First-principles data

Within DFT-PBEsol, LaYAl<sub>2</sub>O<sub>6</sub> in #123 is found to have a mean electron effective mass of 0.49 m_e.

Within rev-vdW-DF2, HfPtS4 in P2/m (+0.75% biaxial strain in the (100) plane) is found to have a mean electron effective mass of 0.42 m_e.

Within GLLB-SC, Ba<sub>2</sub>MgB<sub>6</sub>O<sub>12</sub> in #148 is found to have a mean electron effective mass of 0.54 m_e.

Within revPBE+D3(BJ), ordered Sn<sub>0.125</sub>Si<sub>0.875</sub>C in #156 is found to have a mean electron effective mass of 0.38 m_e.

Within DFT (r2SCAN), ordered CaZr<sub>0.5</sub>Ti<sub>0.5</sub>O<sub>3</sub> in #87 (remark: doubtful) is found to have a mean electron effective mass of 1.01 m_e.

Within DFT-PBE, Zr<sub>2</sub>HfSiO<sub>8</sub> in #65 is found to have a mean electron effective mass of 0.78 m_e.

In5AlP6 in Cm (-1.5% uniaxial strain along [001]) was studied in RPBE, where its mean electron effective mass equals 0.09 m_e.

MgHgZnTe<sub>3</sub> in #44 (+1% uniaxial strain along [010]) was studied in DFT-PBEsol, where its mean electron effective mass equals 0.07 m_e.

Within DFT-PBE, SnGeSiS<sub>6</sub> in #9 (at 3 GPa) is found to have a mean electron effective mass of 0.48 m_e.

Within SCAN, TiSiO4 in Cmmm is found to have a mean electron effective mass of 0.90 m_e.

Within DFT (LDA), ScGe<sub>2</sub>SbTe<sub>5</sub> in #156 (+0.75% biaxial strain in the (0001) plane) is found to have a mean electron effective mass of 0.67 m_e.

Within PBE+U, a sheet of CdMnCl4 (+2% uniaxial strain in its plane, at right angles to a shortest lattice vector, other dimensions held) is found to have a mean electron effective mass of 0.47 m_e.

Sn3SiC4 in P-43m (+1.6% biaxial strain in the (001) plane, other dimensions held) was studied in DFT (LDA), where its mean electron effective mass equals 0.44 m_e.

willemite-II Si3N4 in I-43d (+1% biaxial strain in the (111) plane, other dimensions held) was studied in GFN1-xTB (tight binding), where its mean electron effective mass equals 0.70 m_e. When Si3N4 (amorphous) is measured, the electron mass is 0.5 m_e (film, approximate value).

Within DFT-PBE, Ba<sub>2</sub>ScTaO<sub>6</sub> in #123 (-3.6% biaxial strain in the (001) plane, other dimensions held) (remark: doubtful) is found to have a mean electron effective mass of 0.42 m_e.

Within DFT-PBE, vacancy-ordered double perovskite cesium tin(IV) iodide (remark: doubtful: the gap is so narrow that the bands may be inverted) is found to have a mean electron effective mass of 0.26 m_e.

Within DFT-PBEsol, K2AgBi in Cmcm (+1.5% uniaxial strain along [100], other dimensions held) is found to have a mean electron effective mass of 0.16 m_e.

Within DFT-PBE, K<sub>4</sub>GeCS<sub>6</sub> in #189 is found to have a mean electron effective mass of 1.14 m_e.

Within DFT (r2SCAN), MgZnPI in P3m1 (at 2 GPa) is found to have a mean electron effective mass of 0.22 m_e.

ordered Ba<sub>0.5</sub>Ca<sub>0.5</sub>TiO<sub>3</sub> in #123 (+1.5% biaxial strain in the (001) plane) was studied in optB88-vdW, where its mean electron effective mass equals 0.59 m_e.

ordered Mg<sub>2</sub>Ge<sub>0.5</sub>Si<sub>0.5</sub>O<sub>4</sub> in #156 (-1.6% uniaxial strain along [0001]) was studied in DFT-PBEsol, where its mean electron effective mass equals 0.41 m_e.

CsTlCl3 in Fm-3m (+2% uniaxial strain along [110]) was studied in DFT-PBEsol, where its mean electron effective mass equals 0.24 m_e.

TiSnPt<sub>2</sub>S<sub>8</sub> in #12 was studied in DFT-PBEsol, where its mean electron effective mass equals 0.37 m_e.

TlBr in Pm-3m (on the lattice of TlCl) was studied in DFT-PBE, where its mean electron effective mass equals 0.18 m_e. In experiments on unstrained TlBr (cubic, Pm-3m), the electron mass is 0.5 m_e (polaron).

Within r²SCAN+SOC, InBN<sub>2</sub> in #160 is found to have a mean electron effective mass of 0.19 m_e.

Cu<sub>2</sub>GaScO<sub>4</sub> in #164 was studied in DFT-PBEsol, where its mean electron effective mass equals 0.48 m_e.

Within DFT-PBE, Pb2ZrSnO6 in Fm-3m is found to have a mean electron effective mass of 0.29 m_e.

Li<sub>3</sub>As (lithium arsenide) in #191 was studied in GLLB-SC (remark: doubtful), where its mean electron effective mass equals 0.42 m_e.

Within rVV10, ordered SnGeTe<sub>2.25</sub>S<sub>0.75</sub> in #1 (-1.5% uniaxial strain along [100]) (remark: doubtful: the gap is so narrow that the bands may be inverted) is found to have a mean electron effective mass of 0.26 m_e.

Within optB88-vdW, ordered Ga<sub>0.125</sub>Al<sub>0.875</sub>P in #6 (-1% uniaxial strain along [010]) is found to have a mean electron effective mass of 0.34 m_e.

HfSi<sub>2</sub>O<sub>6</sub> in #21 was studied in DFT-PBE, where its mean electron effective mass equals 0.58 m_e.

Al<sub>3</sub>BN<sub>4</sub> in #215 (+2.4% biaxial strain in the (001) plane) was studied in DFT-PBEsol, where its mean electron effective mass equals 0.49 m_e.